| Compound | Symmetry | Case | Theory | Remark | Result |
|---|---|---|---|---|---|
| BAs | F-43m | in compression along [100], other stresses relaxed | RPBE | not checked against measurements | ideal compressive strength σc (first local maximum in true stress) 30.1 GPa; engineering compression strain ε_peak corresponding to the peak stress 24 % |
| WC | P-6m2 | WC-type structure, in compression along [0001], other stresses relaxed | DFT-r2SCAN | not checked against measurements | ideal compressive strength σc (first local maximum in true stress) 237.3 GPa; engineering compression strain ε_peak corresponding to the peak stress 18 %; ideal strength to Young's modulus ratio 0.254 |